DFT results

- orthorhombic FeCo3Ni4B4 [Amm2, no. 38]: DFT (PBEsol) V/N 8.5 Å³/atom